r²SCAN run on MnIr3 [No. 139], neutral N_i center, 32-atom cell finished: maximum atomic displacement in the host lattice = 0.129 Å
r²SCAN run on Ba3ZrTi2O9 [No. 38], neutral Zr_i center, 30-atom cell finished: maximum atomic displacement in the host lattice = 1.025 Å
r²SCAN run on Mo4P3As5 [No. 8], neutral O_i center, 36-atom cell finished: maximum atomic displacement in the host lattice = 0.455 Å
r²SCAN run on Ti2InN [R3m], neutral H interstitial, 28-atom cell finished: maximum atomic displacement in the host lattice = 0.068 Å
r²SCAN run on YSc6GaN8 [Pmm2], neutral Y-on-Sc antisite (site 5 of 6), 32-atom cell (remark: doubtful: the cells may differ in a second way, such as a distortion that only some of them made, so their differences needn't come from the stated change) finished: maximum atomic displacement in the host lattice = 0.371 Å
r²SCAN run on Nb2In [No. 139], neutral In_Nb center, 27-atom cell finished: maximum atomic displacement in the host lattice = 0.084 Å
r2SCAN+rVV10 run on WMoS3Te [No. 160], neutral Mo_i center, 24-atom cell finished: maximum atomic displacement in the host lattice = 0.086 Å
r²SCAN run on Cs2HgClBr3 [No. 71], neutral Hg_i center, 35-atom cell finished: maximum atomic displacement in the host lattice = 0.344 Å
r²SCAN run on Ge5Si4C [No. 8], neutral Si_i center, 30-atom cell finished: maximum atomic displacement in the host lattice = 1.745 Å
r²SCAN run on SnGe7Se7Te [No. 25], neutral Se_i center, 32-atom cell finished: maximum atomic displacement in the host lattice = 1.171 Å
r²SCAN run on Rb2RhF6 [No. 164], neutral Li_i center, 27-atom cell finished: maximum atomic displacement in the host lattice = 0.111 Å
r²SCAN run on Ti6In2N [No. 164], neutral O_i center, 27-atom cell finished: maximum atomic displacement in the host lattice = 0.253 Å
r²SCAN run on Mg3Y2 [P4/mmm], neutral Mg vacancy (site 3 of 4), 40-atom cell finished: maximum atomic displacement in the host lattice = 0.133 Å
r²SCAN run on Ta5BGe3 [No. 193], neutral V_Ta center (17-fold site), 36-atom cell finished: maximum atomic displacement in the host lattice = 0.291 Å
GGA-PBEsol run on Cd2Zn3S3Se2 [No. 44], neutral S_i center, 30-atom cell finished: maximum atomic displacement in the host lattice = 1.245 Å
r²SCAN run on Cd3Zn3S4Se2 [No. 1], neutral Se_i center, 36-atom cell finished: maximum atomic displacement in the host lattice = 1.205 Å